{"compound": "HfThN2Te", "space_group": "No. 11", "method": "r²SCAN", "mean Bader effective charge QB of Th [e]": 2.38, "mean Bader effective charge QB of Hf [e]": 2.32, "mean Bader effective charge QB of N [e]": -1.75, "mean Bader effective charge QB of Te [e]": -1.20}
{"compound": "NiSb3(PO4)6", "space_group": "R3", "method": "r²SCAN+U", "mean Bader effective charge QB of Ni [e]": 1.82, "mean Bader effective charge QB of Sb [e]": 3.30, "mean Bader effective charge QB of P [e]": 3.91, "mean Bader effective charge QB of O [e]": -1.47}
{"compound": "C4H9NOS2", "space_group": "No. 2", "method": "r²SCAN+rVV10", "mean Bader effective charge QB of C [e]": 0.08, "mean Bader effective charge QB of H [e]": 0.13, "mean Bader effective charge QB of O [e]": -0.82, "mean Bader effective charge QB of N [e]": -0.59, "mean Bader effective charge QB of S [e]": -0.03}
{"compound": "LaFeIrO6", "space_group": "P312", "method": "r²SCAN+U", "mean Bader effective charge QB of La [e]": 2.29, "mean Bader effective charge QB of Fe [e]": 1.94, "mean Bader effective charge QB of Ir [e]": 2.30, "mean Bader effective charge QB of O [e]": -1.09}
{"compound": "Sr2Pd4AgGe3", "space_group": "P-4m2", "method": "r²SCAN", "mean Bader effective charge QB of Sr [e]": 1.43, "mean Bader effective charge QB of Pd [e]": -0.65, "mean Bader effective charge QB of Ag [e]": -0.16, "mean Bader effective charge QB of Ge [e]": -0.04}
{"compound": "Y6Si2BiSe3", "space_group": "No. 12", "method": "r²SCAN+rVV10", "mean Bader effective charge QB of Y [e]": 1.74, "mean Bader effective charge QB of Si [e]": -2.13, "mean Bader effective charge QB of Bi [e]": -1.68, "mean Bader effective charge QB of Se [e]": -1.50}
{"compound": "ZnRh2Co", "space_group": "No. 123", "method": "r²SCAN", "mean Bader effective charge QB of Co [e]": 0.50, "mean Bader effective charge QB of Rh [e]": -0.46, "mean Bader effective charge QB of Zn [e]": 0.42}
{"compound": "MnZn2SbO6", "space_group": "No. 11", "method": "r²SCAN+U", "mean Bader effective charge QB of Zn [e]": 1.36, "mean Bader effective charge QB of Mn [e]": 1.87, "mean Bader effective charge QB of Sb [e]": 3.04, "mean Bader effective charge QB of O [e]": -1.27}
{"compound": "Cr4WV5", "space_group": "No. 123", "method": "r²SCAN", "mean Bader effective charge QB of V [e]": 0.51, "mean Bader effective charge QB of W [e]": -0.86, "mean Bader effective charge QB of Cr [e]": -0.42}
{"compound": "Rh3Sc7", "space_group": "No. 186", "method": "r²SCAN", "mean Bader effective charge QB of Sc [e]": 1.20, "mean Bader effective charge QB of Rh [e]": -2.81}
{"compound": "Zn2FeWO6", "space_group": "P1", "method": "r²SCAN+U", "mean Bader effective charge QB of Zn [e]": 1.37, "mean Bader effective charge QB of Fe [e]": 1.53, "mean Bader effective charge QB of W [e]": 3.20, "mean Bader effective charge QB of O [e]": -1.24}
{"compound": "Ag2PtSc8", "space_group": "No. 12", "method": "r²SCAN", "mean Bader effective charge QB of Sc [e]": 1.23, "mean Bader effective charge QB of Pt [e]": -3.71, "mean Bader effective charge QB of Ag [e]": -3.07}
{"compound": "Au3Pd12Ta", "space_group": "No. 123", "method": "r²SCAN", "mean Bader effective charge QB of Ta [e]": 1.69, "mean Bader effective charge QB of Pd [e]": -0.10, "mean Bader effective charge QB of Au [e]": -0.18}
{"compound": "LiSiS2", "space_group": "P2/m", "method": "r²SCAN", "mean Bader effective charge QB of Li [e]": 0.90, "mean Bader effective charge QB of Si [e]": 1.98, "mean Bader effective charge QB of S [e]": -1.44}
{"compound": "C8H12Ag2FeN4O2S2", "space_group": "No. 14", "method": "r²SCAN+rVV10", "mean Bader effective charge QB of Ag [e]": 0.45, "mean Bader effective charge QB of Fe [e]": 1.45, "mean Bader effective charge QB of C [e]": 0.29, "mean Bader effective charge QB of O [e]": -1.28, "mean Bader effective charge QB of N [e]": -1.41, "mean Bader effective charge QB of H [e]": 0.10}
{"compound": "In2Ag10Ba", "space_group": "No. 69", "method": "r²SCAN", "mean Bader effective charge QB of Ba [e]": 1.29, "mean Bader effective charge QB of Ag [e]": -0.17, "mean Bader effective charge QB of In [e]": 0.19}